DFT results

Q: What does N12 give for F6 Ga1 Li1 Rb2 (space group Fm-3m) (remark: without LO-TO splitting)?
A: The maximum zone-center phonon frequency (no LO-TO splitting) is 508 cm⁻¹.